First-principles data

adsorbed Si2Cl6 on the silicon-terminated (111) surface of NiSi2 already bearing 1.7 PF3 per square nanometer (1.15 nm² cell) was studied in rev-vdW-DF2, where its net Bader charge on the adsorbate equals -0.06 e, its work function change on adsorption equals 0.02 eV and its highest harmonic wavenumber of the adsorbate equals 591 cm-1.

Ni(cyclo[CCHCHCHCH])(CH2CHCH2) adsorbed on Ni/Si-terminated NiSi(010) (axes b < a < c) was studied in rev-vdW-DF2 (remark: an adsorbate's ring lies on the surface, and has nearly left its metal), where its net Bader charge on the adsorbate equals -1.78 e, its work function change on adsorption (one adsorbate per 1.16 nm²) equals -0.74 eV and its highest harmonic wavenumber of the adsorbate equals 3112 cm-1.

Al(CH3)3I on η2-CuAl(001) with mixed Al/Cu termination (cell axes ordered b < c < a) was studied in rev-vdW-DF2, where its net Bader charge on the adsorbate equals -0.78 e, its work function change on adsorption (one adsorbate per 1.23 nm²) equals -0.04 eV and its highest harmonic wavenumber of the adsorbate equals 3100 cm-1.

Within rev-vdW-DF2, CH2CCHC* on Rh(100) is found to have a net Bader charge on the adsorbate of -0.59 e, a work function change on adsorption (one adsorbate per 1.16 nm²) of -0.48 eV and a highest harmonic wavenumber of the adsorbate of 3016 cm-1.

Within rev-vdW-DF2, IrCl(CO)3 adsorbed on Ir(111) precovered with 7.8 O per nm² (1.03 nm² cell) is found to have a net Bader charge on the adsorbate of 0.02 e, a work function change on adsorption of -0.31 eV and a highest harmonic wavenumber of the adsorbate of 2077 cm-1.

Within r²SCAN+rVV10, MeOH adsorbed on GaN(10-10), with one NH2 on each top Ga and one H on each top N (coverage 1.01 per nm², intact) is found to have a net Bader charge on the adsorbate of -0.07 e and a vacuum level shift on adsorption of -0.08 eV.

Within rev-vdW-DF2, N2O adsorbed on Mo(110) already carrying 3.6 PF3 adsorbates per square nanometre (1.12 nm² cell) (remark: an adsorbed state may be short-lived; only a state on top of the layer, and a chemisorbed one may have been missed; it may split as it lands) is found to have a net Bader charge on the adsorbate of 0.00 e, a work function change on adsorption of 0.01 eV and a highest harmonic wavenumber of the adsorbate of 2265 cm-1.

CH3CH2OH adsorbed on Ru(0001) already carrying 9.8 CO adsorbates per square nanometre (1.02 nm² cell) was studied in rev-vdW-DF2, where its net Bader charge on the adsorbate equals 0.14 e, its work function change on adsorption equals -0.73 eV and its highest harmonic wavenumber of the adsorbate equals 3431 cm-1.